Calculations on YMg (100) on BiOI (001) with r2SCAN+rVV10 with HSE06 band edges (remark: this method failed a lab check: a barrier's change between two metals on one substrate) yield a Schottky barrier height for electrons of 0.23 eV.
Calculations on ordered Ba0.5Sr1.5Mg (space group No. 123) with DFT (r2SCAN) yield an electronic DOS g(E_F) of 0.61 per eV per atom and a bare Sommerfeld coefficient of 4.29 mJ/(mol K²).
With DFT (r2SCAN), we obtain for iridium-193 Mössbauer spectra of Y2IrPd3In2 (space group No. 156) an electric quadrupole splitting at the iridium nucleus of -0.75 mm/s, an Ir-site V_zz of -4.87 ×10²¹ V/m² and an EFG asymmetry (Ir) of 0.00.
With r2SCAN+rVV10 and r2SCAN, we obtain for AgBi5S8 (space group No. 216) a hole polaron effective mass of 3.0 mₑ.